Computed values

α-cristobalite SiO2(101) with 4.9 single silanols per nm², C atom (in C8H17FeN2; bonded to H, N and 2 C; one of 2 alike) of the adsorbed product of the step O-H* + Fe(iPr-amd)2 → O-Fe(iPr-amd)* + HiPr-amd (iPr-amd = N,N'-diisopropylacetamidinato), coverage 0.61 per nm² / PBEsol ΔSCF on r2SCAN+rVV10 geometries (remark: not checked against measurements; the product may have lower forms; less sure, as electrons probably drifted into a level that the hole pulls down) / shift in C 1s core ionisation energy relative to carbon attached to 4 H in CH₄ gas 0.14 eV